DFT results

DFT-r2SCAN run on Ca2SnIrO6 (P21/c, monoclinic) finished: Sn 5s orbital occupancy per atom = 0.6, band center ε_5s − E_VBM of occupied Sn states = -8.06 eV, Sn 5p orbital occupancy per atom = 0.9, band center ε_5p − E_VBM of occupied Sn states = -5.62 eV, Ir 5d orbital occupancy per atom = 6.7, band center ε_5d − E_VBM of occupied Ir states = -3.30 eV
r2SCAN+U run on Cs6NpO6 (R-3, rhombohedral) finished: neptunium site moment = 1.09 Bohr magnetons, oxygen site moment = -0.05 Bohr magnetons
DFT-r2SCAN run on BaPtCuGa5 (Imm2, orthorhombic) finished: DOS at the Fermi level (SOC included) = 0.34 per eV per atom
DFT-r2SCAN run on Rb3GeF7 (P4/mbm) finished: electron effective mass = 0.61 m₀